First-principles data

| formula | system | method | remark | reaction energy for dissociation at 0 K [eV] |
|---|---|---|---|---|
| gas-phase dissociation GaMe2(hfac)⁺ → GaMe(hfac)⁺ + CH3 | hfac: hexafluoroacetylacetonato | ωB97M-V//ωB97X-D3(BJ) | not checked against measurements | 0.66 |
| the gas-phase dissociation RuCpMe(CO)⁻ → RuMe(CO)⁻ + Cp | - | ωB97M-V//ωB97X-D3(BJ) | not checked against measurements; a ground state's spin is unsure | 3.96 |
| gas-phase dissociation SnH3(NHtBu)⁻ → SnH3⁻ + NHtBu | - | ωB97M-V//ωB97X-D3(BJ) | not checked against measurements; the ion is at best metastable | 0.71 |
| cleavage of free LaBr2(NH2)⁺ into LaBr2 and NH2 with the charge remaining on LaBr2 | - | ωB97M-V//ωB97X-D3(BJ) | not checked against measurements | 1.54 |